[DFT-PBEsol] Ti2Bi2O7 (space group I-42d): calculated band-gap energy = 2.55 eV; vs experiment: Ti2Bi2O7 (Fd-3m): band gap 2.9 eV (powder)
[DFT-r2SCAN] Co8Ni (space group I4/mmm): largest atomic magnetic moment = 1.97 μB, magnetization = 1.87 T, magnitude of the spin polarisation of the Fermi-level density of states = 63 %, energy change from FM to the most stable non-FM ordering = 201 meV per magnetic atom
[DFT-r2SCAN] HgSi2O4 (space group R-3m), (0001) face: ionization potential = 5.71 eV
[DFT-r2SCAN] Rh5HgSn6 (space group P4/mmm): E_f = -0.24 eV/atom
[DFT-HSE06] As6S5 (space group P1): calculated band-gap energy = 2.26 eV
[r²SCAN+rVV10] Cs8PdI6 (space group Pm-3m): bulk modulus K = 12 GPa
[r²SCANh] ZrCa4N4 (space group I4/m): mass per unit volume = 3.26 g/cm³, decomposition energy ΔEd (compound minus competing phases) = 282 meV atom⁻¹
[r²SCAN+rVV10] TaLi11CsSb3S16 (space group P21): elastic shear modulus = 11 GPa, E = 28 GPa
[DFT-HSE06] Sn3TiF12 (space group P-1): calculated min. direct gap = 4.22 eV, calculated band gap including spin-orbit coupling = 4.11 eV
[r²SCAN+rVV10] zinc-blende CdSe (space group F-43m): E_f = -0.73 eV/atom; vs experiment: CdSe (P63mc): formation enthalpy -144.8 kJ/mol
[DFT-HSE06] HfInLaBaO6 (space group Pc): calculated band-gap energy = 5.73 eV
[DFT-r2SCAN] Zr8KN4Te8 (space group R-3m): cell volume per atom = 25.5 Å3/atom